Simulation summary

r²SCAN+D3(BJ) run on monoclinic TiHf₂PtSe₈ (P2/m, No. 10) finished: mean distance from Pt to its 6 nearest neighbours = 2.543 Å, mean distance from Hf to its 6 nearest neighbours = 2.649 Å
rVV10 run on monoclinic Zr₂SnPt₃Se₆Te₆ (Cm, No. 8) finished: mean distance from Pt to its 6 nearest neighbours = 2.640 Å, mean distance from Sn to its 6 nearest neighbours = 2.791 Å
r²SCAN+D3(BJ) run on monoclinic SnVPtS₆ (Cm, No. 8) finished: mean distance from Pt to its 6 nearest neighbours = 2.400 Å, mean distance from V to its 6 nearest neighbours = 2.412 Å
r2SCAN meta-GGA run on monoclinic PdPt₃S₈ (C2/m, No. 12) finished: mean distance from Pt to its 6 nearest neighbours = 2.400 Å, mean distance from Pd to its 6 nearest neighbours = 2.416 Å